Computed values

Formula; Symmetry; System; experimental value; Functional; Remark; Result
BaPr2FeS5; I4/mcm; -; -; HSE; 4f levels left out; theoretical band-gap energy 1.65 eV
Sr2CuAuP2; P-6m2; 197Au Mössbauer effect; -; r²SCAN; -; "Mössbauer quadrupole splitting of gold 6.51 mm/s; principal EFG component Vzz at the Au site 61.4 ×10²¹ V/m²; Au-site field-gradient asymmetry parameter 0.00"
MoO3 on WSi2N4; -; -; -; r²SCAN+rVV10; unreliable, as it has next to no gap; interlayer distance 2.802 Å
Sr2Ca4La; P3m1; -; -; r²SCAN; -; "mean Bader basin volume V_Bader of Sr 39.9 Å^3; mean Bader basin volume V_Bader of La 65.7 Å^3"
TaPt2Zn; P4/mmm; -; -; r²SCAN; -; "principal EFG component Vzz at the Ta site 1.56 ×10²¹ V/m²; modulus of the tantalum nuclear quadrupole coupling e²Qq/h 120 MHz; max. NQR freq. (Ta) 25.7 MHz; principal EFG component Vzz at the Pt site 2.20 ×10²¹ V/m²; Pt-site field-gradient asymmetry parameter 0.00"
K3AuS13; P2/c; -; -; r²SCAN+rVV10; -; "principal EFG component Vzz at the Au site 19.1 ×10²¹ V/m²; Au-site field-gradient asymmetry parameter 0.07; modulus of the gold nuclear quadrupole coupling e²Qq/h 253 MHz; max. NQR freq. (Au) 127 MHz"
TaV5S2; Immm; -; -; r²SCAN; -; elastic constant C13 63.2 GPa
Li4Ba3Sb4; Immm; electron transport; -; r²SCAN + SOC; The undoped crystal's own electrons and holes change the coefficient by 10 μV/K or more up to 10²⁰ per cm³ at 300 K, up to 10²⁰ at 600 K and up to 10²⁰ at 900 K, and the second set's often at heavier doping and lower temperature too. Those values, of which some even have their sign reversed, hang on the overlap, and on giving electrons and holes the same relaxation time. r2SCAN can close a real gap. HSE06 gives these bands a gap of 0.02 eV; thermopower at 900 K for a doping level of 1e+19 cm⁻³ -5 μV K⁻¹
Sr2AuGe3; Fmmm; -; -; r²SCAN; -; "principal EFG component Vzz at the Au site 28.5 ×10²¹ V/m²; Au-site field-gradient asymmetry parameter 0.03; modulus of the gold nuclear quadrupole coupling e²Qq/h 377 MHz; max. NQR freq. (Au) 188 MHz"
Pr3Pd6Sb5; Pmmn; neutral Sb vacancy, Wyckoff 2a, (x, y, z) = (0.25, 0.25, 0.84), Sb-rich chemical potentials; -; r²SCAN; -; formation energy of the unrelaxed defect 2.67 eV
Bi2Ge3Te6; R3m; electron transport; -; HSE06 + SOC; -; thermopower at 900 K for a doping level of 1e+19 cm⁻³ -25 μV K⁻¹
AgOsF6; R-3; 189Os Mössbauer effect; -; r²SCAN; -; "quadrupole coupling eQV_zz at the Os site -0.62 mm/s; principal EFG component Vzz at the Os site -0.88 ×10²¹ V/m²; Os-site field-gradient asymmetry parameter 0.09"
Mg4GeSi; P4/mmm; -; -; r²SCAN; -; hole polaron effective mass 0.39 m_0
LaFeIrO6; P312; -; -; r²SCAN; -; "TN 174 K; magnetic transition temperature from mean-field theory (MFT) 392 K; Curie–Weiss temperature -432 K; width of the magnon spectrum 55 meV; speed of the fastest magnons 7.6 km/s; lowest magnon velocity 5.5 km/s"
MnCo2Zn2; R-3m; -; -; r²SCAN + SOC; -; "orbital contribution to the Mn magnetic moment with spins oriented along the c axis 0.018 μB; manganese orbital moment m_orb for S ∥ a 0.014 μB"
PdS2O7; P21/c; 300 K; -; r²SCAN; -; "κ_lat 2.4 W/m-K; κL (isotopically pure) 2.4 W/m-K; κL at 100 nm grain size 1.8 W/m-K; lattice thermal diffusivity (D_lat) 1.2 mm²/s; heat-capacity-weighted anharmonic linewidth (% of frequency) 2.4"
MoO2; P-421m; -; -; r²SCAN; -; total magnetic moment per atom 0.01 μ_B/atom
LaCuOTe; P4/nmm; with r2SCAN cell and atomic positions; band gap 2.31 eV (298 K, bulk sample); G0W0@r²SCAN, plus r²SCAN's shift by spin-orbit coupling; -; theoretical Eg^dir 2.25 eV
LiPd4HgP; P4/mmm; -; -; r²SCAN; -; "principal EFG component Vzz at the Hg site -15.8 ×10²¹ V/m²; Hg-site field-gradient asymmetry parameter 0.00; modulus of the mercury nuclear quadrupole coupling e²Qq/h 148 MHz; max. NQR freq. (Hg) 73.8 MHz"
Sc3ZrIr; C2/m; 193Ir Mössbauer effect; -; r²SCAN; -; "Mössbauer quadrupole splitting of iridium 1.60 mm/s; principal EFG component Vzz at the Ir site 9.20 ×10²¹ V/m²; Ir-site field-gradient asymmetry parameter 0.92"
PtCu4Au; Immm; -; -; r²SCAN; -; "principal EFG component Vzz at the Pt site -16.4 ×10²¹ V/m²; Pt-site field-gradient asymmetry parameter 0.13"
CuMnAu2O6; C2/c; 197Au Mössbauer effect; -; r²SCAN; -; "Mössbauer quadrupole splitting of gold 0.45 mm/s; principal EFG component Vzz at the Au site 3.89 ×10²¹ V/m²; Au-site field-gradient asymmetry parameter 0.73"
GdV(PO4)2; C2; -; -; r²SCAN+U; -; "root mean square displacement (RMSD) of P along the crystallographic a axis at 298 K 0.068 Å; root-mean-square displacement of phosphorus atoms along b at 298 K 0.061 Å; root mean square atomic displacement (P, ∥ c, 298 K) 0.067 Å; root mean square displacement (RMSD) of O along the crystallographic a axis at 298 K 0.090 Å; root-mean-square displacement of oxygen atoms along b at 298 K 0.086 Å; root mean square atomic displacement (O, ∥ c, 298 K) 0.083 Å"
Zr3Ir2PtZn3; P-62m; 193Ir Mössbauer effect; -; r²SCAN; -; "Mössbauer quadrupole splitting of iridium 4.92 mm/s; principal EFG component Vzz at the Ir site 31.9 ×10²¹ V/m²; Ir-site field-gradient asymmetry parameter 0.00"